NbTiN (space group No. 129); PBEsol; elastic constant C33 377.8 GPa; elastic constant C44 75.02 GPa; ν_VRH 0.338; longitudinal sound speed in the polycrystalline material 7.114 km/s; aggregate shear-wave velocity V_S 3.518 km/s; Debye temperature from elastic wave velocities 506.9 K
Al6NP4As (space group No. 156), at 4 GPa; r²SCAN; volume per atom 18.4 Å3/atom
Ga2In2BAs5 (space group No. 160), (0001) in-plane biaxial strain of -4.5%; r²SCAN; volume per atom 21.7 Å3/atom
TiLi2K2Se4 (space group No. 21); HSE06; theoretical energy band gap 2.80 eV
Ru3NiPt2 (space group No. 160); PBEsol; E_f 0.63 eV atom⁻¹
AuCoO2 (space group P63/mmc), -0.75% uniaxial strain along [0001]; MS-PBEl; theoretical energy band gap 0.43 eV
Au3Cu2Sb (space group No. 65); PBEsol; electronic density of states near the Fermi level (within about 0.2 eV) 0.310 states/eV per atom; shear modulus (VRH average) 12.64 GPa; VRH Young's modulus 36.77 GPa; ν_VRH 0.455; longitudinal sound speed in the polycrystalline material 3.284 km/s; aggregate shear-wave velocity V_S 0.945 km/s
Pd3Cr (space group No. 139); PET-OMat-S (machine-learned potential); volume per atom 14.9 Å3/atom
SeO2Br2 (space group No. 123), same cell size and shape as TeO2Br2; mBEEF; theoretical energy band gap 0.00 eV
CrNi5 (space group Cmmm); PBEsol+DMFT; theoretical energy band gap 0.00 eV
Bi2SbGaS6 (space group R3m), at 6 GPa; r2SCAN+D3(BJ); (V − V_0)/V_0 -10.57 %
ordered InSe0.5S0.5 (space group No. 187), (0001)-plane biaxial strain: +2%, cell clamped out of plane; LDA; strain energy 5.419 meV per atom; ⟨σ_∥⟩ (tension positive) 1.920 GPa
AlNi4Y2Ge3 (space group No. 115), -3% uniaxial strain parallel to [100]; HISS; electronic density of states near the Fermi level (within about 0.2 eV) 0.424 states/eV per atom
A15 RuCr3; HSEsol; bulk elastic modulus 318 GPa
CrTi2CN2 (space group No. 42); PET-OMat-S (machine-learned potential); shear modulus (VRH average) 145.5 GPa; VRH Young's modulus 363.0 GPa; ν_VRH 0.247; longitudinal sound speed in the polycrystalline material 8.925 km/s; aggregate shear-wave velocity V_S 5.172 km/s; Debye temperature from elastic wave velocities 805.5 K
AlZn2NaSe4 (space group No. 40); LDA (remark: doubtful: it includes the strain energy of another functional's geometry); E − E(I-42m ordering) 55.06 meV per atom
TiSrAs2O8 (space group No. 15); PBEsol; theoretical E_g^dir 2.609 eV
In3P2As (space group No. 119); MACE-MPA-0 (machine-learned potential) (remark: without LO-TO splitting); ω_max(Γ) 313 cm-1
Ag4Ge (space group P4/nbm); PET-OMAD-S (machine-learned potential); volume per atom 17.6 Å3/atom
Ni3FeS4 (space group I-42m); PBEsol; volume per atom 15.1 Å3/atom
Fe4Pt3Mn (space group Pmmm); MACE-MPA-0 (machine-learned potential); bulk elastic modulus 171 GPa
Ca2Si3O8 (space group No. 12), (001) in-plane biaxial strain of +1%; HSE06; theoretical energy band gap 6.24 eV
NiPdCo4 (space group No. 38); MACE-MPA-0 (machine-learned potential); bulk elastic modulus 190 GPa
TlPd2Pt (space group No. 123); PET-OMat-S (machine-learned potential); bulk elastic modulus 145 GPa
NaCl-type zirconium monosulfide; LDA (remark: doubtful); electronic density of states near the Fermi level (within about 0.2 eV) 0.664 states/eV per atom
PtCo5NbTi (space group No. 25); r²SCAN (remark: doubtful: the cells may be in different spin or electronic states, so their differences needn't come from the stated change); electronic density of states near the Fermi level (within about 0.2 eV) 0.698 states/eV per atom
copper(II) hexafluorozirconate (space group No. 87); r2SCAN+D3(BJ) (remark: doubtful); hole eff. mass (directional harmonic avg.) 2.163 m_e
ordered In0.25Al0.75S (space group No. 186); rev-vdW-DF2; E_f -0.89 eV atom⁻¹
BiAuCs2 (space group No. 63); HSE06 (remark: doubtful: it includes the strain energy of another functional's geometry); E_f -0.48 eV atom⁻¹
Na2CsAs (space group No. 166); PBEsol; energy difference ΔE with respect to the Pmmn phase 28.91 meV per atom
gaspéite (nickel(II) carbonate), +2% uniaxial strain parallel to [1-100]; r²SCAN (remark: not the ground state); a 4.661 Å; c-axis length 14.51 Å; density 4.388 g/cm^3; mean distance to the closest neighbouring atom 1.444 Å; minimum first-shell distance around Ni 2.057 Å; longest center-to-vertex distance in the Ni coordination polyhedron 2.089 Å [measured: unstrained NiCO3 (calcite type, R-3c): density 4.39 g/cm³; unstrained NiCO3 (gaspeite, R-3c): a = 4.609, c = 14.737 Å]
MoTa2S2Se4 (space group No. 156); HSE06+D3(BJ) (remark: doubtful: it includes the strain energy of another functional's geometry); E_f -0.89 eV atom⁻¹